DFT results

Formula & System & Theory & Remark & Standard deviation of the whole ESR pattern from In, Ga and H hyperfine splittings [mT] & Standard deviation of the whole ESR pattern from In, Ga and H hyperfine splittings (without the nucleus that adds most) [mT] & Participation ratio of the spin (as a share of a cell of about 170 atoms) \\
\hline
low-density amorphous InGaZnO$_4$ (5.24 g/cm³) & O vacancy (charge +1; the missing O was bonded to 1 In, 1 Ga and 2 Zn; nearest metals In at 1.9 Å, Zn at 2.3 Å, Zn at 2.4 Å, Ga at 2.7 Å and Zn at 3.6 Å) & LAK on r2SCAN geometries & not checked against measurements; a learned potential made the glass; this form is never the stable one in HSE06 & 586.4 & 17.0 & 0.031 \\